Calculated properties

β-SnSe (space group Cmcm); HSE06@PBE; theoretical lowest direct band-gap energy E_dir 0.643 eV; vs experiment: SnSe (orthorhombic, Pnma): smallest direct gap = 1.2 eV (300 K)
orthorhombic HfNiGeSi (space group Pmn2₁, orthorhombic), -2.4% biaxial strain parallel to (010); PBEsol; theoretical bandgap 0.0 eV